Task: estimate the B2GP-PLYP-D3(BJ)//ωB97X-D3(BJ) result for the gas-phase dissociative ionization e⁻ + TiCp(NMe2)3 → TiCp(NMe2)2 + NMe2⁺ (rearranged) + 2 e⁻ (remark: not checked against measurements).
Answer: 0 K thermochemical limit for the reaction 8.81 eV

Task: estimate the r2SCAN ΔSCF on r2SCAN+rVV10 geometries result for a B atom (in B2H6; bonded to 4 H, and to Cu of the surface) of reacted B2H6 (rearranged) on bare Cu₂O(111) surface (coverage 0.81 per nm²) (remark: not checked against measurements; another termination may be more stable; the surface is metastable, as it has a lower form; includes a rearrangement of the slab; other products may be lower).
Answer: ΔBE(B 1s) vs. B bonded to 4 H and B in B₂H₆(g) -3.10 eV, initial-state contribution to the B 1s core-level shift relative to B bonded to 4 H and B in gas-phase B₂H₆ -0.42 eV and relaxation contribution to the B 1s chemical shift, referenced to boron bonded to 4 H and one B in the free B₂H₆ molecule -2.68 eV

Task: estimate the DD-r2SCAN result for F on O's site next to Y on Ge's site in alpha-quartz GeO2 in P3121 (in its lowest form at each charge) (remark: not checked against measurements).
Answer: transition level (0/−2) above E_v 6.46 eV, pressure coefficient of the (0/-2) transition level relative to the valence band maximum 12 meV/GPa and ∂(E_CBM − ε(0/-2))/∂P 36 meV/GPa

Task: estimate the ωB97X-D3(BJ) result for the formation of RhH(PH₂)Cl(CO)₂ from RhCl(CO)₂ and PH₃ by gas-phase oxidative addition (remark: a species has a lower, rearranged form; the bond is only partly broken in the product).
Answer: reaction entropy ΔS_r (298 K, 1 bar) -149.0 J/(mol K) and zero-point energy correction to the reaction enthalpy 4.5 kJ/mol